Q: What does MS-PBEl give for TaV2Ni6Zn3 intermetallic (Cmmm)?
A: The formation energy is -0.24 eV per atom.

Q: What does OFR2 give for La3PSe2 (Immm) (remark: doubtful: it includes the strain energy of another functional's geometry)?
A: The formation energy is -2.07 eV per atom.